* tetragonal Au4Cu3 (100) surface [I4/mmm], t_film = 7.3 Å: DFT (PBEsol) surface energy σ 1.39 J/m²
* monoclinic Co4Fe3Ni2Pt3 [Pm], Au-for-Ni substitution (AuNi) (13-fold site), site fraction 1/6: optPBE-vdW (remark: doubtful: it includes the strain energy of another functional's geometry) substitution energy 0.60 eV